Calculated properties

LiAlC (space group P63/mmc) by PET-OMAD-S (machine-learned potential) (remark: without LO-TO splitting) → maximum zone-center phonon frequency (no LO-TO splitting) 746 1/cm
tetragonal ordered Zn₀.₅Hg₀.₅Se (space group P4̄m2) by PET-OMat-S (machine-learned potential) → V/N 27.0 Å^3/atom